crystal	theory	remark	result
Mo(111) with adsorbed SiHCl$_3$	rev-vdW-DF2	some starts fell apart, so it may be short-lived	adsorption-induced change in zero-point energy -0.04 eV; adsorbate net charge from Bader charge analysis -0.19 e; work function shift on adsorption at 1 adsorbate per 1.2 nm² -0.33 eV; highest harmonic wavenumber of the adsorbate 1941 1/cm
SiH$_3$N(CH$_3$)$_2$ on Si-terminated TiSi(210) (b < c < a setting)	rev-vdW-DF2	-	adsorption-induced change in zero-point energy 0.04 eV; adsorbate net charge from Bader charge analysis -0.52 e; work function shift on adsorption at 1 adsorbate per 0.97 nm² -0.42 eV; highest harmonic wavenumber of the adsorbate 3025 1/cm
HF adsorbed on Mo/Si-terminated tetragonal MoSi2(110)	rev-vdW-DF2	-	adsorption-induced change in zero-point energy 0.03 eV; adsorbate net charge from Bader charge analysis -0.07 e; work function shift on adsorption at 1 adsorbate per 1.25 nm² -0.02 eV; highest harmonic wavenumber of the adsorbate 3448 1/cm
NO adsorbed on Al/Ni-terminated NiAl(110)	rev-vdW-DF2	-	adsorption-induced change in zero-point energy 0.04 eV; adsorbate net charge from Bader charge analysis -1.86 e; work function shift on adsorption at 1 adsorbate per 0.94 nm² 0.11 eV; highest harmonic wavenumber of the adsorbate 814 1/cm
NbI$_4$* on Si-terminated NbSi$_2$(10$\bar{1}$2)	rev-vdW-DF2	the surface itself rearranges	adsorption-induced change in zero-point energy 0.02 eV; adsorbate net charge from Bader charge analysis -0.65 e; work function shift on adsorption at 1 adsorbate per 1.53 nm² -0.23 eV; highest harmonic wavenumber of the adsorbate 217 1/cm
CHCCHCO adsorbed on Si-terminated CoSi2(111)	rev-vdW-DF2	-	adsorption-induced change in zero-point energy 0.09 eV; adsorbate net charge from Bader charge analysis -2.46 e; work function shift on adsorption at 1 adsorbate per 1.12 nm² -0.07 eV; highest harmonic wavenumber of the adsorbate 3033 1/cm
SiH$_3$CH$_3$ on the Si-terminated (021) facet of TiSi$_2$ in the C49 structure (axis convention a < c < b)	rev-vdW-DF2	-	adsorption-induced change in zero-point energy 0.02 eV; adsorbate net charge from Bader charge analysis -0.04 e; work function shift on adsorption at 1 adsorbate per 1.36 nm² -0.40 eV; highest harmonic wavenumber of the adsorbate 3029 1/cm
CO adsorbed on Rh(211)	rev-vdW-DF2	-	adsorption-induced change in zero-point energy 0.06 eV; adsorbate net charge from Bader charge analysis -0.25 e; work function shift on adsorption at 1 adsorbate per 1.07 nm² 0.35 eV; highest harmonic wavenumber of the adsorbate 1833 1/cm